Lu3GaC [Pm-3m, No. 221] by HSE06 (remark: without LO-TO splitting) -> highest phonon wavenumber at q = 0 (without LO–TO splitting) 420 cm^-1
Ti2Se3 [R-3c, No. 167] by HSE06 (remark: without LO-TO splitting) -> highest phonon wavenumber at q = 0 (without LO–TO splitting) 371 cm^-1